{"compound": "Mn2SeTe", "space_group": "C222", "system": "-1% uniaxial deformation along [001]", "method": "MACE-MPA-0+D3(BJ) (machine-learned potential)", "remark": "doubtful", "strain energy per atom [meV per atom]": 0.237, "longitudinal stress in uniaxial tension (+) or compression (−) [GPa]": -0.272}
{"compound": "Cd2SnSiO6", "space_group": "R3", "system": "(10-10) biaxial strain, ε = -2.4%", "method": "PET-OMat-S (machine-learned potential)", "strain energy per atom [meV per atom]": 10.30, "average of the two in-plane principal stresses (tension taken as positive) [GPa]": -5.769}
{"compound": "HfZrSn2Se8", "system": "sheet, +2.4% uniaxial strain along a shortest lattice vector, other dimensions held", "method": "DFT (LDA)", "strain energy per atom [meV per atom]": 4.020, "uniaxial stress (tension positive) [N/m]": 1.436}
{"compound": "RuCo5", "space_group": "Amm2", "system": "(100) biaxial strain, ε = -3%", "method": "SevenNet-l3i5 (machine-learned potential)", "strain energy per atom [meV per atom]": 27.24, "average of the two in-plane principal stresses (tension taken as positive) [GPa]": -13.31}
{"compound": "W3MoSe8", "space_group": "P-6m2", "system": "+0.75% uniaxial deformation along [1-100]", "method": "GFN1-xTB (tight binding)", "strain energy per atom [meV per atom]": 0.531, "longitudinal stress in uniaxial tension (+) or compression (−) [GPa]": 1.175}
{"compound": "PtPdSe4", "space_group": "P21/c", "system": "+2% axial strain along [001] at fixed cross-section", "method": "rev-vdW-DF2", "strain energy per atom [meV per atom]": 4.797, "longitudinal stress in uniaxial tension (+) or compression (−) [GPa]": 3.458}
{"compound": "SnSb7", "space_group": "R3m", "system": "+1% axial strain along [11-20] at fixed cross-section", "method": "SevenNet-0 (machine-learned potential)", "strain energy per atom [meV per atom]": 0.587, "longitudinal stress in uniaxial tension (+) or compression (−) [GPa]": 0.587}
{"compound": "Li2Cu2NCl", "space_group": "Immm", "system": "(010) biaxial strain, ε = +1%", "method": "DFT (r2SCAN)", "strain energy per atom [meV per atom]": 0.606, "average of the two in-plane principal stresses (tension taken as positive) [GPa]": 0.594}
{"compound": "In2GaAlN4", "space_group": "Pm", "system": "shear strain of +5.4% between the [001] and [010] directions", "method": "PET-OMAD-S+D3(BJ) (machine-learned potential)", "strain energy per atom [meV per atom]": 7.543, "tangential stress [GPa]": 3.548}
{"compound": "Ge5Si3", "space_group": "P3m1", "system": "+1% uniaxial deformation along [11-20]", "method": "PW91", "strain energy per atom [meV per atom]": 0.931, "longitudinal stress in uniaxial tension (+) or compression (−) [GPa]": 1.321}
{"compound": "WMoS4", "space_group": "P-3m1", "system": "-2% biaxial strain in the (0001) plane", "method": "DFT (LDA)", "strain energy per atom [meV per atom]": 14.20, "average of the two in-plane principal stresses (tension taken as positive) [GPa]": -6.905}
{"compound": "VZn2Al", "space_group": "P4/mmm", "system": "(100) biaxial strain, ε = -3%", "method": "PET-MAD-S 1.6 (machine-learned potential)", "strain energy per atom [meV per atom]": 17.77, "average of the two in-plane principal stresses (tension taken as positive) [GPa]": -7.556}
{"compound": "MgZr2O5", "space_group": "Cmcm", "system": "(001) biaxial strain, ε = -0.75%", "method": "rigid-ion Morse (force field)", "strain energy per atom [meV per atom]": 2.023, "average of the two in-plane principal stresses (tension taken as positive) [GPa]": -3.171}
{"compound": "LaAgSTe", "space_group": "P21/c", "system": "(010) biaxial strain, ε = +0.8%", "method": "DFT-PBE", "strain energy per atom [meV per atom]": 0.826, "average of the two in-plane principal stresses (tension taken as positive) [GPa]": 0.670}
{"compound": "SbInNi2O6", "space_group": "R3", "system": "+3% biaxial strain in the (0001) plane, other dimensions held", "method": "SevenNet-l3i5 (machine-learned potential)", "strain energy per atom [meV per atom]": 23.65, "average of the two in-plane principal stresses (tension taken as positive) [GPa]": 10.39}
{"compound": "W2MoN3", "space_group": "P-6m2", "system": "(0001) biaxial strain, ε = -1%", "method": "PET-MAD-S 1.6 (machine-learned potential)", "strain energy per atom [meV per atom]": 3.461, "average of the two in-plane principal stresses (tension taken as positive) [GPa]": -5.752}
{"compound": "rhombohedral cesium germanium chloride", "system": "+1.5% uniaxial deformation along [1-100]", "method": "rSCAN", "strain energy per atom [meV per atom]": 0.194, "longitudinal stress in uniaxial tension (+) or compression (−) [GPa]": 0.200}
{"compound": "TiMoAl6", "space_group": "P4/mmm", "system": "-2.4% biaxial strain in the (001) plane", "method": "PET-OMAD-S (machine-learned potential)", "strain energy per atom [meV per atom]": 16.55, "average of the two in-plane principal stresses (tension taken as positive) [GPa]": -7.649}
{"compound": "2H-WTe2", "space_group": "P63/mmc", "system": "+0.75% biaxial strain in the (0001) plane", "method": "rev-vdW-DF2", "strain energy per atom [meV per atom]": 1.262, "average of the two in-plane principal stresses (tension taken as positive) [GPa]": 1.101}
{"compound": "willemite-II Si3N4", "space_group": "I-43d", "system": "-1.5% biaxial strain in the (001) plane", "method": "DFT-PBEsol", "strain energy per atom [meV per atom]": 4.733, "average of the two in-plane principal stresses (tension taken as positive) [GPa]": -5.203}
{"compound": "ZnSiN2 (zinc silicon nitride)", "space_group": "P3m1", "system": "-1.6% uniaxial deformation along [1-100]", "method": "PET-OMAD-S (machine-learned potential)", "strain energy per atom [meV per atom]": 2.265, "longitudinal stress in uniaxial tension (+) or compression (−) [GPa]": -4.105}
{"compound": "ZnCdGaAl3O8", "space_group": "R3m", "system": "(0001) biaxial strain, ε = +0.75%", "method": "MACE-MPA-0 (machine-learned potential)", "strain energy per atom [meV per atom]": 1.280, "average of the two in-plane principal stresses (tension taken as positive) [GPa]": 2.515}
{"compound": "CuBiOTe", "space_group": "P4/nmm", "system": "+0.5% biaxial strain in the (001) plane", "method": "DFT-PBE", "strain energy per atom [meV per atom]": 0.290, "average of the two in-plane principal stresses (tension taken as positive) [GPa]": 0.570}
{"compound": "Zn5SSe3Te", "space_group": "Imm2", "system": "(001) biaxial strain, ε = +0.8%", "method": "RPBE", "strain energy per atom [meV per atom]": 0.646, "average of the two in-plane principal stresses (tension taken as positive) [GPa]": 0.502}
{"compound": "MgPb2S2Se", "space_group": "Imm2", "system": "(100) biaxial strain, ε = +1.5%", "method": "DFT-PBE", "strain energy per atom [meV per atom]": 3.244, "average of the two in-plane principal stresses (tension taken as positive) [GPa]": 1.446}
{"compound": "SnMoS4", "space_group": "P-6m2", "system": "(0001) biaxial strain, ε = +2.4%", "method": "rev-vdW-DF2", "remark": "doubtful", "strain energy per atom [meV per atom]": 14.99}
{"compound": "TaNb2N3", "space_group": "R32", "system": "(0001) biaxial strain, ε = -1%", "method": "DFT-PBEsol", "strain energy per atom [meV per atom]": 5.588, "average of the two in-plane principal stresses (tension taken as positive) [GPa]": -8.230}
{"compound": "NaH6TeO6F", "space_group": "R3", "system": "-0.8% uniaxial deformation along [0001]", "method": "DFT-PBE", "strain energy per atom [meV per atom]": 0.145, "longitudinal stress in uniaxial tension (+) or compression (−) [GPa]": -0.427}
{"compound": "Ti4AlN3", "space_group": "P63/mmc", "system": "+1.2% uniaxial deformation along [11-20]", "method": "PET-MAD-S 1.6 (machine-learned potential)", "strain energy per atom [meV per atom]": 1.531, "longitudinal stress in uniaxial tension (+) or compression (−) [GPa]": 3.667}
{"compound": "Pt3Se4S2", "space_group": "R3", "system": "(0001) biaxial strain, ε = -1%", "method": "PBE+D3(BJ)", "strain energy per atom [meV per atom]": 2.349, "average of the two in-plane principal stresses (tension taken as positive) [GPa]": -2.050}
{"compound": "CoFe", "space_group": "C2/m", "system": "+1.5% uniaxial deformation along [010]", "method": "EAM (force field)", "strain energy per atom [meV per atom]": 1.360, "longitudinal stress in uniaxial tension (+) or compression (−) [GPa]": 2.640}
{"compound": "KRbAu2O4", "space_group": "Amm2", "system": "(001) biaxial strain, ε = -3%", "method": "PBE+D3", "remark": "doubtful: it relaxed to a cell whose proportions differ from the given one's by over 8%", "strain energy per atom [meV per atom]": 11.08, "average of the two in-plane principal stresses (tension taken as positive) [GPa]": -3.023}